Q: What does optB88-vdW//r2SCAN+rVV10 give for bis(ethylbenzene)molybdenum adsorbed on amorphous SiO₂ slab terminated by 4.1 F per nm² (lateral cell area: 1.45 nm²) (remark: not checked against measurements; a structure isn't fully relaxed; one patch of a glass that a learned potential made; the slab has a lower form)?
A: The molecular E_ads, negative for exothermic adsorption is -1.00 eV.

Q: What does HSE06-D3(BJ)//r2SCAN+rVV10 give for (cyclopentadienyl)tris(dimethylamido)hafnium adsorbed on a full inhibitor layer of benzotriazole (bound by benzotriazole + OH* → C6H4N3* + H2O; 4.2 per nm²) on a-HfO₂ with an OH site density of 6.7 sites/nm² (lateral cell area: 1.19 nm²) (remark: not checked against measurements; one patch of a glass that a learned potential made)?
A: The molecular E_ads, negative for exothermic adsorption is -0.96 eV.

Task: estimate the r2SCAN+rVV10 result for tricarbonyl(trimethylenemethane)ruthenium adsorbed on a full inhibitor layer of octylphosphonic acid (bound by OctPO3H2 → PC8H18O3* + ½ H2; 5.0 per nm²), less one molecule per cell, on bare TiN(100) surface (lateral cell area: 1.78 nm²) (remark: not checked against measurements; its electronic state is in doubt).
Answer: molecular E_ads, negative for exothermic adsorption -0.55 eV

Q: What does rev-vdW-DF2//r2SCAN+rVV10 give for tetrakis(tert-butoxo)hafnium adsorbed on a full inhibitor layer of (dimethylamino)trimethylsilane (bound by SiMe3(NMe2) → SiC5H14N* + ½ H2; 1.9 per nm²) on Ru (0001), bare (lateral cell area: 1.57 nm²) (remark: not checked against measurements)?
A: The molecular E_ads, negative for exothermic adsorption is -0.64 eV.